Computed values

Task: estimate the DD-RSH-CAM result for Sr on B's site in cubic BAs (F-43m).
Answer: distance from the Sr atom to its nearest neighbour, As (charge +1) 2.52 Å, displacement of the Sr atom from the lattice site (charge +1) 0.98 Å, distance from the Sr atom to its nearest neighbour, As (charge 0) 2.56 Å, displacement of the Sr atom from the lattice site (charge 0) 0.96 Å, distance from the Sr atom to its nearest neighbour, As (charge -1) 2.61 Å and displacement of the Sr atom from the lattice site (charge -1) 0.97 Å